Relaxed structures from a DFT study of O on Sb's site at the Al core of the 30° Shockley partial in AlSb (F-43m)

They can include metastable forms and reference structures, such as a clean host or a free molecule. Learned potentials proposed many of the starting structures, and made any amorphous part.

The defect in the perfect supercell (Al288OSb287, charge -1), relaxed in r2SCAN:
576
Lattice="22.7057 -21.4071 0 22.7057 21.4071 0 0 0 17.4789" pbc="T T T"
Al 20.183 -14.28 -0.001
Sb 12.617 -11.598 0
Sb 20.185 -11.602 0
Al 15.14 -10.706 0
Al 22.709 -10.708 0
Sb 15.135 -8.028 0
Sb 22.688 -8.031 0.007
Al 10.089 -7.132 0
Al 17.658 -7.136 0.002
Al 25.206 -7.133 0.012
Sb 10.087 -4.454 0
Sb 17.655 -4.459 0.001
Sb 25.218 -4.457 0.002
Al 5.04 -3.558 -0.001
Al 12.61 -3.56 0
Al 20.18 -3.57 0.002
Sb 5.045 -0.88 -0.001
Sb 12.611 -0.883 0
Sb 20.181 -0.894 0.001
Sb 27.743 -0.887 0.002
Al 15.136 0.006 0.002
Al 22.705 -0.001 0.001
Al 30.262 0.016 0.012
Sb 15.138 2.681 0.004
Sb 22.707 2.675 0.001
Sb 30.27 2.689 0.007
Al 17.664 3.566 0.001
Al 25.23 3.569 0.002
Al 32.8 3.561 0
Sb 17.669 6.238 0.002
Sb 25.232 6.246 0.001
Sb 32.801 6.239 0
Al 20.189 7.133 0.002
Al 27.754 7.137 0.002
Al 35.324 7.131 -0.001
Sb 12.667 9.817 0.009
Sb 20.193 9.808 0.002
Sb 27.755 9.814 0.001
Al 15.188 10.669 0.046
Al 22.711 10.704 0
Al 30.278 10.705 0
Sb 15.151 13.33 0.009
Sb 22.704 13.38 0.003
Sb 30.272 13.382 0
Al 25.225 14.275 0.001
Sb 25.223 16.952 -0.001
Sb 33.959 -7.958 1.833
Al 34.071 -10.621 2.131
Al 36.508 -7.176 2.13
Al 21.444 -17.842 2.182
Sb 21.454 -15.165 2.182
Sb 29.024 -15.145 2.178
Al 16.4 -14.281 2.183
Al 23.98 -14.267 2.179
Sb 16.401 -11.603 2.184
Sb 23.989 -11.591 2.178
Sb 31.554 -11.562 2.159
Al 11.357 -10.704 2.185
Al 18.924 -10.709 2.185
Al 26.52 -10.697 2.169
Sb 11.351 -8.026 2.185
Sb 18.916 -8.031 2.189
Sb 26.507 -8.022 2.175
Al 13.874 -7.133 2.186
Al 21.439 -7.14 2.193
Al 29.038 -7.124 2.164
Sb 6.302 -4.453 2.184
Sb 13.871 -4.456 2.186
Sb 21.44 -4.463 2.187
Sb 29 -4.453 2.18
Sb 36.557 -4.49 2.158
Al 8.825 -3.557 2.184
Al 16.395 -3.565 2.187
Al 23.964 -3.569 2.188
Al 31.532 -3.6 2.162
Al 39.075 -3.592 2.175
Sb 1.254 -0.89 2.182
Sb 8.827 -0.879 2.183
Sb 16.395 -0.888 2.188
Sb 23.964 -0.893 2.187
Sb 31.535 -0.915 2.174
Sb 39.093 -0.911 2.178
Al 3.778 0.008 2.183
Al 11.349 0.019 2.182
Al 18.921 -0.001 2.186
Al 26.488 0 2.188
Al 34.061 -0.035 2.168
Al 41.614 -0.013 2.181
Sb 34.061 2.649 2.178
Sb 3.787 2.684 2.182
Sb 11.351 2.697 2.18
Sb 18.923 2.673 2.187
Sb 26.491 2.677 2.187
Sb 41.627 2.666 2.182
Al 36.581 3.549 2.179
Al 6.31 3.587 2.182
Al 13.876 3.585 2.186
Al 21.446 3.567 2.187
Al 29.013 3.571 2.193
Sb 21.449 6.242 2.188
Sb 29.016 6.247 2.189
Sb 36.584 6.229 2.182
Sb 13.88 6.26 2.187
Al 16.413 7.121 2.196
Al 23.971 7.137 2.187
Al 31.541 7.132 2.186
Al 8.841 7.172 2.176
Sb 16.438 9.785 2.221
Sb 23.972 9.813 2.187
Sb 31.54 9.81 2.185
Al 18.942 10.697 2.196
Al 26.493 10.707 2.186
Sb 18.909 13.371 2.186
Sb 26.486 13.384 2.187
Al 21.43 14.268 2.186
Al 29.009 14.277 2.186
Sb 21.427 16.944 2.179
Al 23.951 17.84 2.182
Al 32.831 -7.161 4.217
Sb 30.294 -8.021 4.349
Sb 32.797 -4.482 4.348
Sb 12.595 9.862 4.344
Sb 15.084 13.381 4.343
Sb 22.706 -18.732 4.368
Al 25.229 -17.835 4.368
Sb 17.666 -15.169 4.368
Sb 25.236 -15.159 4.367
Al 20.19 -14.274 4.367
Al 27.761 -14.262 4.365
Sb 12.618 -11.602 4.369
Sb 20.195 -11.597 4.367
Sb 27.766 -11.588 4.364
Al 15.141 -10.708 4.37
Al 22.722 -10.705 4.365
Al 30.293 -10.696 4.353
Sb 15.134 -8.03 4.371
Sb 22.719 -8.029 4.369
Al 10.089 -7.131 4.37
Al 17.657 -7.138 4.373
Al 25.249 -7.14 4.367
Sb 10.086 -4.453 4.369
Sb 17.655 -4.461 4.371
Sb 25.229 -4.463 4.37
Sb 40.346 -4.468 4.364
Al 5.036 -3.562 4.368
Al 12.608 -3.558 4.369
Al 20.18 -3.572 4.371
Al 27.753 -3.571 4.371
Al 35.319 -3.59 4.352
Sb 5.041 -0.885 4.368
Sb 12.608 -0.88 4.368
Sb 20.182 -0.897 4.37
Sb 27.753 -0.894 4.37
Sb 35.318 -0.91 4.364
Sb 42.88 -0.898 4.367
Al 7.564 0.013 4.368
Al 15.132 0.012 4.372
Al 22.705 -0.003 4.372
Al 30.285 -0.021 4.366
Al 37.839 -0.015 4.365
Al 45.402 -0.002 4.368
Sb 7.569 2.689 4.368
Sb 15.132 2.689 4.374
Sb 22.709 2.673 4.371
Sb 30.28 2.66 4.369
Sb 37.844 2.664 4.367
Al 32.804 3.55 4.365
Al 10.091 3.591 4.367
Al 17.662 3.563 4.375
Al 25.231 3.568 4.371
Al 40.366 3.56 4.367
Sb 17.668 6.234 4.381
Sb 25.234 6.244 4.37
Sb 32.803 6.231 4.367
Sb 10.091 6.266 4.365
Al 20.187 7.134 4.374
Al 27.756 7.138 4.373
Al 35.325 7.126 4.368
Al 12.608 7.181 4.358
Sb 20.196 9.809 4.381
Sb 27.757 9.814 4.37
Al 15.131 10.708 4.367
Al 22.713 10.705 4.374
Al 30.28 10.704 4.37
Sb 22.694 13.381 4.373
Sb 30.273 13.382 4.37
Al 17.616 14.262 4.358
Al 25.217 14.275 4.371
Sb 25.218 16.951 4.368
Al 20.163 17.831 4.367
Al 21.444 -17.841 6.554
Sb 21.451 -15.164 6.554
Sb 29.018 -15.152 6.554
Al 16.404 -14.277 6.554
Al 23.975 -14.269 6.554
Sb 16.406 -11.6 6.554
Sb 23.981 -11.593 6.554
Sb 31.543 -11.576 6.555
Al 11.356 -10.707 6.554
Al 18.932 -10.707 6.554
Al 26.508 -10.701 6.554
Al 34.066 -10.67 6.555
Sb 11.349 -8.028 6.554
Sb 18.927 -8.03 6.554
Sb 26.517 -8.025 6.555
Sb 34.017 -7.998 6.555
Al 36.553 -7.155 6.554
Al 13.871 -7.133 6.554
Al 21.454 -7.141 6.554
Al 29.052 -7.139 6.555
Sb 6.3 -4.453 6.554
Sb 13.869 -4.455 6.554
Sb 21.444 -4.464 6.554
Sb 29.017 -4.464 6.554
Sb 36.566 -4.474 6.554
Al 8.823 -3.558 6.554
Al 16.393 -3.565 6.554
Al 23.968 -3.573 6.554
Al 31.551 -3.605 6.554
Al 39.086 -3.581 6.554
Sb 1.254 -0.891 6.554
Sb 8.825 -0.881 6.554
Sb 16.393 -0.888 6.554
Sb 23.969 -0.896 6.554
Sb 31.542 -0.92 6.554
Sb 39.097 -0.903 6.554
Al 3.777 0.005 6.554
Al 11.348 0.017 6.554
Al 18.92 -0.006 6.554
Al 26.493 -0.002 6.554
Al 34.062 -0.02 6.554
Al 41.619 -0.008 6.554
Sb 3.785 2.681 6.554
Sb 11.349 2.694 6.554
Sb 18.926 2.666 6.554
Sb 26.494 2.675 6.554
Sb 34.062 2.66 6.554
Sb 41.627 2.67 6.554
Al 6.308 3.58 6.554
Al 13.869 3.6 6.554
Al 21.447 3.565 6.554
Al 29.021 3.557 6.554
Al 36.584 3.556 6.554
Sb 21.453 6.24 6.554
Sb 29.019 6.237 6.554
Sb 36.587 6.235 6.554
Sb 13.862 6.281 6.554
Al 16.395 7.143 6.554
Al 23.973 7.137 6.554
Al 31.543 7.126 6.554
Al 8.835 7.158 6.554
Sb 16.391 9.818 6.554
Sb 23.98 9.813 6.554
Sb 31.54 9.806 6.554
Al 18.914 10.706 6.554
Al 26.497 10.709 6.554
Sb 18.883 13.381 6.554
Sb 26.486 13.385 6.554
Al 21.413 14.268 6.554
Al 29.009 14.277 6.554
Sb 21.429 16.945 6.554
Al 23.952 17.839 6.554
Sb 22.706 -18.732 8.74
Al 25.229 -17.835 8.741
Sb 17.666 -15.169 8.74
Sb 25.236 -15.159 8.741
Al 20.19 -14.274 8.741
Al 27.761 -14.262 8.744
Sb 12.618 -11.602 8.739
Sb 20.195 -11.597 8.741
Sb 27.766 -11.587 8.745
Al 15.141 -10.708 8.738
Al 22.722 -10.705 8.744
Sb 15.134 -8.03 8.737
Sb 22.72 -8.029 8.74
Al 10.089 -7.131 8.739
Al 17.657 -7.138 8.735
Al 25.25 -7.14 8.742
Sb 10.086 -4.453 8.739
Sb 17.655 -4.461 8.737
Sb 25.229 -4.463 8.738
Sb 40.346 -4.468 8.744
Al 5.036 -3.562 8.74
Al 12.608 -3.558 8.739
Al 20.18 -3.572 8.738
Al 27.753 -3.571 8.737
Sb 5.041 -0.885 8.74
Sb 12.608 -0.88 8.74
Sb 20.182 -0.897 8.738
Sb 27.753 -0.894 8.738
Sb 35.318 -0.91 8.744
Sb 42.88 -0.898 8.741
Al 7.564 0.013 8.74
Al 15.132 0.012 8.737
Al 22.705 -0.003 8.736
Al 30.284 -0.021 8.741
Al 37.839 -0.015 8.743
Al 45.402 -0.002 8.74
Sb 7.569 2.689 8.741
Sb 15.132 2.689 8.735
Sb 22.709 2.673 8.738
Sb 30.28 2.661 8.739
Sb 37.844 2.664 8.741
Al 10.091 3.591 8.742
Al 17.662 3.563 8.734
Al 25.231 3.568 8.737
Al 32.804 3.55 8.743
Al 40.366 3.56 8.741
Sb 17.668 6.234 8.727
Sb 25.234 6.244 8.738
Sb 32.803 6.231 8.741
Sb 10.092 6.267 8.744
Al 20.187 7.134 8.735
Al 27.756 7.138 8.735
Al 35.325 7.126 8.74
Sb 20.196 9.809 8.727
Sb 27.757 9.814 8.738
Al 15.131 10.708 8.741
Al 22.713 10.705 8.734
Al 30.28 10.704 8.738
Sb 22.694 13.381 8.734
Sb 30.272 13.382 8.738
Al 25.217 14.275 8.737
Sb 25.218 16.951 8.74
Al 20.163 17.831 8.742
Al 30.293 -10.695 8.756
Sb 30.295 -8.021 8.761
Sb 32.797 -4.482 8.76
Al 35.319 -3.59 8.756
Al 12.608 7.181 8.751
Sb 12.595 9.862 8.766
Sb 15.084 13.381 8.765
Al 17.616 14.262 8.75
Al 32.832 -7.161 8.893
Al 21.444 -17.842 10.926
Sb 21.454 -15.165 10.927
Sb 29.025 -15.144 10.931
Al 16.4 -14.281 10.925
Al 23.98 -14.267 10.93
Sb 16.401 -11.603 10.924
Sb 23.99 -11.591 10.931
Al 11.357 -10.704 10.923
Al 18.924 -10.709 10.923
Al 26.521 -10.696 10.941
Sb 11.351 -8.026 10.923
Sb 18.916 -8.031 10.92
Sb 26.509 -8.021 10.935
Al 13.874 -7.133 10.923
Al 21.439 -7.14 10.916
Al 29.04 -7.124 10.947
Sb 6.302 -4.453 10.924
Sb 13.871 -4.456 10.923
Sb 21.44 -4.463 10.922
Sb 29 -4.452 10.928
Sb 36.557 -4.489 10.95
Al 8.825 -3.557 10.925
Al 16.395 -3.565 10.922
Al 23.964 -3.569 10.921
Al 31.531 -3.598 10.945
Al 39.075 -3.592 10.933
Sb 1.254 -0.89 10.926
Sb 8.827 -0.879 10.926
Sb 16.395 -0.888 10.92
Sb 23.965 -0.893 10.921
Sb 31.535 -0.913 10.934
Sb 39.093 -0.911 10.93
Al 3.778 0.008 10.926
Al 11.349 0.019 10.926
Al 18.921 -0.001 10.922
Al 26.488 0 10.92
Al 34.061 -0.034 10.94
Al 41.614 -0.012 10.927
Sb 34.061 2.65 10.93
Sb 3.787 2.684 10.926
Sb 11.351 2.697 10.929
Sb 18.923 2.673 10.921
Sb 26.491 2.677 10.921
Sb 41.627 2.667 10.926
Al 36.581 3.549 10.929
Al 6.31 3.588 10.927
Al 13.876 3.585 10.922
Al 21.446 3.567 10.921
Al 29.013 3.572 10.915
Sb 21.449 6.242 10.92
Sb 29.016 6.247 10.919
Sb 36.584 6.23 10.926
Sb 13.881 6.26 10.922
Al 16.413 7.121 10.913
Al 23.971 7.137 10.921
Al 31.541 7.133 10.922
Al 8.841 7.173 10.933
Sb 16.438 9.785 10.888
Sb 23.972 9.813 10.921
Sb 31.54 9.811 10.923
Al 18.942 10.697 10.913
Al 26.493 10.707 10.922
Sb 18.91 13.371 10.921
Sb 26.486 13.384 10.921
Al 21.43 14.268 10.922
Al 29.009 14.277 10.923
Sb 21.427 16.944 10.929
Al 23.951 17.84 10.927
Sb 31.555 -11.562 10.95
Al 34.071 -10.62 10.978
Al 36.508 -7.175 10.977
Sb 33.96 -7.957 11.277
Sb 22.708 -18.732 13.111
Al 25.233 -17.828 13.113
Sb 17.66 -15.178 13.11
Sb 25.248 -15.153 13.115
Al 20.183 -14.28 13.11
Al 27.774 -14.244 13.122
Sb 12.617 -11.598 13.109
Sb 20.185 -11.602 13.109
Sb 27.798 -11.572 13.128
Al 15.14 -10.706 13.108
Al 22.709 -10.708 13.109
Sb 15.135 -8.028 13.108
Sb 22.688 -8.031 13.102
Al 10.089 -7.132 13.108
Al 17.658 -7.136 13.107
Al 25.206 -7.133 13.097
Sb 10.087 -4.454 13.108
Sb 17.655 -4.459 13.107
Sb 25.218 -4.457 13.107
Sb 40.339 -4.484 13.118
Al 5.04 -3.558 13.11
Al 12.61 -3.56 13.108
Al 20.18 -3.57 13.107
Al 27.742 -3.564 13.116
Sb 5.045 -0.88 13.11
Sb 12.611 -0.883 13.108
Sb 20.181 -0.894 13.107
Sb 27.743 -0.886 13.107
Sb 35.313 -0.946 13.127
Sb 42.877 -0.904 13.112
Al 7.567 0.02 13.111
Al 15.136 0.006 13.107
Al 22.705 -0.001 13.107
Al 30.262 0.017 13.096
Al 37.826 -0.036 13.121
Al 45.401 -0.001 13.112
Sb 37.839 2.648 13.114
Sb 7.575 2.698 13.111
Sb 15.139 2.681 13.105
Sb 22.707 2.675 13.107
Sb 30.27 2.689 13.101
Al 40.359 3.549 13.112
Al 10.094 3.603 13.117
Al 17.664 3.566 13.108
Al 25.23 3.569 13.107
Al 32.8 3.561 13.108
Sb 17.669 6.239 13.106
Sb 25.232 6.246 13.107
Sb 32.801 6.239 13.108
Sb 10.106 6.281 13.118
Al 20.189 7.133 13.106
Al 27.754 7.137 13.107
Al 35.324 7.131 13.109
Al 12.632 7.153 13.117
Sb 12.667 9.817 13.1
Sb 20.193 9.808 13.106
Sb 27.755 9.814 13.107
Al 15.188 10.669 13.063
Al 22.711 10.704 13.108
Al 30.278 10.705 13.108
Sb 15.152 13.33 13.099
Sb 22.704 13.38 13.105
Sb 30.272 13.382 13.108
Al 17.652 14.251 13.116
Al 25.225 14.275 13.107
Sb 25.223 16.952 13.109
Al 20.155 17.827 13.117
Al 30.331 -10.655 13.163
Sb 30.268 -7.988 13.158
Sb 32.757 -4.467 13.156
Al 35.294 -3.639 13.162
Al 32.73 -7.087 13.851
Al 21.425 -17.863 15.294
Sb 21.44 -15.182 15.294
Sb 29.101 -15.074 15.294
Al 16.401 -14.278 15.294
Al 23.964 -14.279 15.294
Sb 16.401 -11.6 15.294
Sb 23.968 -11.603 15.294
Sb 31.799 -11.368 15.294
Al 11.356 -10.704 15.294
Al 18.925 -10.707 15.294
Al 26.492 -10.703 15.294
O 35.026 -8.71 15.293
Sb 11.351 -8.026 15.294
Sb 18.916 -8.029 15.294
Sb 26.418 -8.029 15.294
Al 36.389 -7.636 15.293
Al 13.874 -7.133 15.294
Al 21.44 -7.138 15.294
Al 28.924 -7.143 15.294
Sb 36.456 -4.784 15.293
Sb 6.303 -4.454 15.294
Sb 13.871 -4.456 15.294
Sb 21.438 -4.461 15.294
Sb 29 -4.454 15.294
Al 38.967 -3.723 15.293
Al 8.826 -3.559 15.294
Al 16.396 -3.565 15.294
Al 23.96 -3.568 15.294
Al 31.51 -3.487 15.293
Sb 39.052 -1.006 15.293
Sb 1.268 -0.879 15.293
Sb 8.828 -0.882 15.294
Sb 16.396 -0.889 15.294
Sb 23.963 -0.891 15.294
Sb 31.51 -0.83 15.293
Al 41.575 -0.061 15.293
Al 3.793 0.029 15.294
Al 11.351 0.014 15.294
Al 18.922 -0.002 15.294
Al 26.487 0.004 15.293
Al 34.055 -0.009 15.293
Sb 41.607 2.63 15.293
Sb 3.816 2.713 15.294
Sb 11.355 2.69 15.294
Sb 18.924 2.673 15.294
Sb 26.488 2.68 15.293
Sb 34.06 2.669 15.293
Al 6.343 3.639 15.294
Al 13.882 3.573 15.294
Al 21.447 3.567 15.294
Al 29.012 3.571 15.293
Al 36.582 3.558 15.293
Sb 13.892 6.243 15.294
Sb 21.449 6.242 15.294
Sb 29.014 6.247 15.293
Sb 36.585 6.237 15.293
Al 16.413 7.136 15.294
Al 23.971 7.136 15.293
Al 31.539 7.133 15.293
Al 8.929 7.318 15.294
Sb 16.411 9.805 15.294
Sb 23.973 9.813 15.293
Sb 31.539 9.811 15.293
Al 18.929 10.694 15.293
Al 26.494 10.706 15.293
Al 11.761 11.054 15.294
Sb 18.931 13.369 15.293
Sb 26.487 13.383 15.293
Al 21.446 14.27 15.293
Al 29.01 14.276 15.293
Sb 21.44 16.947 15.293
Al 23.962 17.849 15.293
Al 32.727 -7.092 16.741
Al 30.33 -10.656 17.425
Sb 30.265 -7.99 17.432
Sb 32.757 -4.47 17.43
Al 35.293 -3.64 17.425
Sb 22.708 -18.732 17.476
Al 25.233 -17.828 17.474
Sb 17.66 -15.178 17.477
Sb 25.248 -15.153 17.473
Al 27.774 -14.245 17.466
Sb 27.797 -11.573 17.46
Sb 40.338 -4.484 17.469
Al 27.742 -3.564 17.471
Sb 35.312 -0.948 17.46
Sb 42.877 -0.904 17.475
Al 7.567 0.02 17.476
Al 37.825 -0.036 17.466
Al 45.401 -0.001 17.475
Sb 37.839 2.647 17.473
Sb 7.575 2.698 17.476
Al 40.358 3.549 17.475
Al 10.094 3.602 17.471
Sb 10.105 6.281 17.47
Al 12.631 7.153 17.471
Al 17.651 14.251 17.47
Al 20.155 17.827 17.47
